Simulation summary

compound & space group & functional & RPA energy relative to competing phases [meV atom⁻¹] \\
\hline
ScRhB & P-62m, #189 & the RPA on the rivals' mixture (on r²SCAN's orbitals) & 98 \\
Cu2GaBS4 & I-42m, #121 & the RPA on the rivals' mixture (on r²SCAN's orbitals) & 48 \\
LiSi3N4 & Cmc21, #36 & the RPA on the rivals' mixture (on r²SCAN's orbitals) & 58 \\
SiTeO5 & C2/c, #15 & the RPA on the rivals' mixture (on r²SCAN's orbitals) & 24 \\
Hg2ZnS3 & Cmc21 & the RPA on the rivals' mixture (on r²SCAN's orbitals) & 33 \\
half-Heusler copper manganese antimonide & - & the RPA on the rivals' mixture (on r²SCAN's orbitals) & -18 \\
AuTaO4 & P21/m, #11 & the RPA on the rivals' mixture (on r²SCAN's orbitals) & -23 \\